gaseous AuO, name: gold monoxide by B2GP-PLYP-D3(BJ)//ωB97X-D3(BJ) (remark: this method's mean absolute error is over its lab check's limit) -> EA_ad 2.57 eV
gaseous ZrH, name: zirconium monohydride by ωB97M-V//ωB97X-D3(BJ) (remark: a ground state's spin is unsure) -> EA_ad 0.76 eV
gaseous CoF(CO)3, name: tricarbonylfluorocobalt by CCSD(T)//ωB97X-D3(BJ) (remark: not checked against measurements; a ground state's spin is unsure; spin-contaminated) -> EA_ad 1.81 eV
gaseous TiH(vinyl)2, name: hydridodivinyltitanium by ωB97M-V//ωB97X-D3(BJ) (remark: not checked against measurements) -> EA (adiabatic, to the rearranged anion) 0.64 eV
gaseous Ni(CO)3(CNMe), name: tricarbonyl(methyl isocyanide)nickel by B2GP-PLYP-D3(BJ)//ωB97X-D3(BJ) (remark: not checked against measurements; the double hybrid and the other functionals disagree; spin-contaminated) -> electron affinity (adiabatic, anion in loosely held pieces) -0.55 eV
gaseous VHEt2, name: diethylhydridovanadium by ωB97M-V//ωB97X-D3(BJ) (remark: not checked against measurements) -> EA (adiabatic, to the rearranged anion) 0.95 eV
gaseous Ti(NMe2)2(O2CH), name: bis(dimethylamido)(formato)titanium by ωB97M-V//ωB97X-D3(BJ) (remark: not checked against measurements; a ground state's spin is unsure) -> EA_ad 0.20 eV
gaseous Ta(O)H, name: hydridooxotantalum by r2SCAN-D4//ωB97X-D3(BJ) (remark: not checked against measurements; a ground state's spin is unsure; lacks much of the ion's spin-orbit lowering) -> EA_ad 1.19 eV
gaseous MnMe(CO)4, name: tetracarbonyl(methyl)manganese by B2GP-PLYP-D3(BJ)//ωB97X-D3(BJ) (remark: not checked against measurements; spin-contaminated; this method's vertical and adiabatic electronic energies are in an impossible order, so at least one is poor) -> EA_ad 1.82 eV
gaseous W(OH), name: hydroxotungsten by r2SCAN-D4//ωB97X-D3(BJ) (remark: not checked against measurements; a ground state's spin is unsure; this method's vertical and adiabatic electronic energies are in an impossible order, so at least one is poor) -> EA_ad 1.01 eV
gaseous TaOBr, name: bromooxotantalum by ωB97M-V//ωB97X-D3(BJ) (remark: not checked against measurements; a ground state's spin is unsure; lacks much of the ion's spin-orbit lowering) -> EA_ad 1.96 eV
gaseous Cu(acac)(NCMe), name: (acetonitrile)(acetylacetonato)copper by r2SCAN-D4//ωB97X-D3(BJ) (remark: not checked against measurements; the ion may have a lower form) -> EA (adiabatic, to the rearranged anion) 0.17 eV
gaseous NbCl4(NHMe2), name: tetrachloro(dimethylamine)niobium by ωB97M-V//ωB97X-D3(BJ) (remark: not checked against measurements) -> EA_ad 2.33 eV
gaseous Ta(SH)3, name: tris(sulfanyl)tantalum by B2GP-PLYP-D3(BJ)//ωB97X-D3(BJ) (remark: not checked against measurements; a ground state's spin is unsure; the neutral has a lower form; this method's vertical and adiabatic electronic energies are in an impossible order, so at least one is poor) -> EA (adiabatic, to the rearranged anion) 3.37 eV
gaseous Ni(C2H4)(CO), name: carbonyl(ethylene)nickel by B2GP-PLYP-D3(BJ)//ωB97X-D3(BJ) (remark: not checked against measurements; the double hybrid and the other functionals disagree; spin-contaminated; this method's vertical and adiabatic electronic energies are in an impossible order, so at least one is poor) -> EA_ad -1.23 eV
gaseous Cu(acac)(thf), name: (acetylacetonato)(tetrahydrofuran)copper by ωB97M-V//ωB97X-D3(BJ) (remark: not checked against measurements; the ion is at best metastable; a dipole-bound anion wouldn't show in this basis) -> electron affinity (adiabatic, anion in loosely held pieces) -0.21 eV
gaseous LaCl(NiPr2), name: chloro(diisopropylamido)lanthanum by ωB97M-V//ωB97X-D3(BJ) (remark: not checked against measurements) -> EA_ad 0.79 eV
gaseous TaO(NH2), name: amidooxotantalum by ωB97M-V//ωB97X-D3(BJ) (remark: not checked against measurements; spin-contaminated; lacks much of the ion's spin-orbit lowering) -> EA_ad 1.00 eV
gaseous FeCpEt(CO)2, name: dicarbonyl(cyclopentadienyl)(ethyl)iron by B2GP-PLYP-D3(BJ)//ωB97X-D3(BJ) (remark: not checked against measurements; the double hybrid and the other functionals disagree; spin-contaminated) -> EA_ad -0.44 eV
gaseous Mo(PH3), name: (phosphine)molybdenum by CCSD(T)//ωB97X-D3(BJ) (remark: not checked against measurements; a species has a lower, rearranged form) -> electron affinity (adiabatic, anion in loosely held pieces) 0.67 eV
gaseous P(NH2)(OtBu), name: amido(tert-butoxo)phosphorus by ωB97M-V//ωB97X-D3(BJ) (remark: not checked against measurements) -> EA_ad 0.53 eV
gaseous W(CO)3(py), name: tricarbonyl(pyridine)tungsten by ωB97M-V//ωB97X-D3(BJ) (remark: not checked against measurements) -> EA_ad 1.72 eV
gaseous Co(MeCp)(C4H6), name: (butadiene)(methylcyclopentadienyl)cobalt by PBE0-D3(BJ)//ωB97X-D3(BJ) (remark: not checked against measurements; the double hybrid and the other functionals disagree; a ground state's spin is unsure) -> EA (adiabatic, to the rearranged anion) 0.19 eV
gaseous Ru(CO)3(NCMe), name: (acetonitrile)tricarbonylruthenium by ωB97M-V//ωB97X-D3(BJ) (remark: not checked against measurements; the ion may have a lower form) -> EA (adiabatic, to the rearranged anion) 0.96 eV